Simulation summary

InGaZnO4 in the amorphous phase, O atom (bonded to 2 In and 2 Ga; to 1 In and 2 Ga without the defect; 3.85 Å from the defect) at an O vacancy (charge 0; the missing O was bonded to 2 Ga and 1 Zn; nearest metals Ga at 1.1 Å, Zn at 2.1 Å, Ga at 2.8 Å, Ga at 3.0 Å and Ga at 3.2 Å) by LAK on r2SCAN geometries (remark: such values missed their lab check; a learned potential made the glass) => ¹⁷O quadrupolar coupling constant C_Q -3.90 MHz